Simulation summary

PBEsol predicts that Al2PAs (space group R3m) has a formation energy of -0.50 eV/atom.

PBE predicts that KLiMoCl6 (space group F-43m) (remark: doubtful: it includes the strain energy of another functional's geometry) has a formation energy of -1.31 eV/atom.

rev-vdW-DF2 gives Ge2BiAsTe5 (space group P3m1) (P3m1 ordered phase, 30% dissimilar pairs) a formation energy of -0.10 eV/atom.

PBEsol gives Hf3TiN4 (space group Cmmm) a formation energy of -1.87 eV/atom.

LDA predicts that AgCu2Ni (space group F-43m) has a formation energy of 0.16 eV/atom.

AM05 gives Ga2AlN3 (space group Cm) a formation energy of -0.93 eV/atom.

LAK predicts that Pb4SnSe5 (space group I4/mmm) (remark: doubtful: it includes the strain energy of another functional's geometry) has a formation energy of -0.58 eV/atom.

SevenNet-0+D3(BJ) (machine-learned potential) gives MgZn3O4 (space group Cc) a formation energy of -1.80 eV/atom.

r²SCAN predicts that SnGeSi12 (space group R3m) (remark: doubtful: it includes the strain energy of another functional's geometry) has a formation energy of 0.06 eV/atom.

PET-MAD-S 1.6+D3(BJ) (machine-learned potential) gives Cd6S3Se2Te (space group Cm) a formation energy of -0.75 eV/atom.

rev-vdW-DF2 gives AgInH2O2 (space group Amm2) a formation energy of -0.61 eV/atom.

PBEsol predicts that CuInO2 (space group P4mm) (remark: doubtful) has a formation energy of -0.82 eV/atom.

PBE gives FeCo2Ni4 (space group R-3m) a formation energy of 0.00 eV/atom.

r²SCAN gives Li2LaIn (space group Fm-3m) a formation energy of -0.41 eV/atom.

LDA predicts that AgIn2Au (space group Cmmm) has a formation energy of 0.03 eV/atom.

PET-OMAD-S (machine-learned potential) gives TaLuS2 (space group P-6m2) a formation energy of -1.03 eV/atom.

WC predicts that ZrHf3O8 (space group Pmmm) (remark: doubtful: it includes the strain energy of another functional's geometry) has a formation energy of -3.64 eV/atom.

SCAN gives Si3GeSn2 (space group P3m1) (remark: doubtful: it includes the strain energy of another functional's geometry) a formation energy of 0.15 eV/atom.

PBE gives FeMn2CGa (space group P4/mmm) a formation energy of -0.13 eV/atom.

SCAN gives PtTi2 (space group Immm) (remark: doubtful: it includes the strain energy of another functional's geometry) a formation energy of -0.44 eV/atom.

SevenNet-0 (machine-learned potential) predicts that GeTiO4 (space group P2_1) has a formation energy of -2.36 eV/atom.

revTPSS predicts that Ti2SiGe3 (space group C222_1) (remark: doubtful: it includes the strain energy of another functional's geometry) has a formation energy of -0.61 eV/atom.

PBE gives PbGe4STe4 (space group R3m) (remark: doubtful: it includes the strain energy of another functional's geometry) a formation energy of -0.22 eV/atom.

r²SCAN predicts that Cd4Hg2S3Se3 (space group P3m1) has a formation energy of -0.58 eV/atom.

PBE+U gives LuCoSi2O7 (space group Cmme) a formation energy of -2.93 eV/atom.

MACE-MPA-0+D3(BJ) (machine-learned potential) gives orthorhombic LaTaO4 a formation energy of -3.47 eV/atom.

MACE-MPA-0 (machine-learned potential) predicts that MgZnPb2Sb4 (space group I-4) has a formation energy of 0.03 eV/atom.

PBE predicts that Cd2AsI (space group R3m) has a formation energy of -0.32 eV/atom.

PBEsol predicts that SnGeTe2 (space group C2) has a formation energy of -0.18 eV/atom.

PBE predicts that Ba2NCl (space group R-3m) has a formation energy of -1.32 eV/atom.

PBE gives Li6BiSbO8 (space group P2) a formation energy of -1.73 eV/atom.

MACE-MPA-0 (machine-learned potential) gives Mg2CdZn3Se6 (space group P3m1) a formation energy of -0.87 eV/atom.